First-principles data

[GGA-PBEsol] Na2Te (Fm-3m), -2% uniaxial strain along [001]: crystallographic density D_x = 3.047 g/cm3, mean NN distance = 3.132 Å, minimum first-shell distance around Te = 3.132 Å, maximum distance from Te to its first-shell neighbors = 3.132 Å, average transverse strain = 0.561 % [experiment: unstrained Na2Te (fluorite, Fm-3m): density = 2.93 g/cm³ (X-ray)]